Calculated properties

At the r2SCAN meta-GGA level, Heusler ScPd$_{2}$In (remark: the lattice has imaginary phonons at 295 K in one or more functionals) shows a unit-cell edge length a of 6.532 angstrom.